AM05 run on yttrium chloride YCl, Te dopant on a Cl site in a sheet, 1/18 substitution (remark: doubtful) finished: electron work function = 4.49 eV
GGA-PBEsol run on Li₂Si₂O₅ (Ccc2), neutral O vacancy (3-fold site), 36 atoms per supercell, pure elements as reference finished: defect formation enthalpy ΔH_f = 5.72 eV